| Formula | Symmetry | System | Functional | Result |
|---|---|---|---|---|
| Zr2S | P63/mmc | +1.5% uniaxial strain along [0001], other dimensions held | HSE06 | average DOS within approximately ±0.2 eV of the Fermi level 0.337 states/eV per atom; strain energy 3.891 meV atom⁻¹; longitudinal stress in uniaxial tension (+) or compression (−) 4.096 GPa |
| tetragonal NiCu$_{2}$Si (nickel copper silicide) | No. 139 | - | HSE06 | second-order elastic constant C$_{44}$ 76.39 GPa |